DFT results

r2SCAN+rVV10 run on Fe(110)/LaInO3(010) (orthorhombic perovskite type) finished: interfacial spacing d = 1.66 angstrom
r2SCAN+rVV10 run on Ir(111)/AlF3(11−20) (rhombohedral trifluoride type) finished: interfacial spacing d = 2.79 angstrom
r2SCAN+rVV10 run on Be(0001) on BeO(11−20) (wurtzite structure) finished: interfacial spacing d = 2.25 angstrom
r2SCAN+rVV10 run on TiN(001)/Y2Si2O7(110) (thortveitite type) finished: interfacial spacing d = 2.11 angstrom
r2SCAN+rVV10 run on Ir(001)/BaO-terminated BaZrO3(001) (cubic perovskite type) finished: interfacial spacing d = 2.34 angstrom
r2SCAN+rVV10 run on Ti(0001) on LaScO3(001) (orthorhombic perovskite structure) finished: interfacial spacing d = 1.25 angstrom
r2SCAN+rVV10 run on Ir(001)/Al2O3(11−20) (corundum structure) finished: interfacial spacing d = 1.93 angstrom
r2SCAN+rVV10 run on Pt(001) on Y2SiO5(001) (X2 oxyorthosilicate structure) finished: interfacial spacing d = 2.11 angstrom
r2SCAN+rVV10 run on Ir(001)/LaAlO3(10−10) (rhombohedral perovskite type) finished: interfacial spacing d = 1.59 angstrom
r2SCAN+rVV10 run on TiAl(101)/AlF3(01−12) (rhombohedral trifluoride type) finished: interfacial spacing d = 1.60 angstrom
r2SCAN+rVV10 run on Cr(110) on Al2O3(01−12) (corundum structure) finished: interfacial spacing d = 1.92 angstrom
r2SCAN+rVV10 run on Rh(111)/La2O3(0001) (A-type sesquioxide type) finished: interfacial spacing d = 2.19 angstrom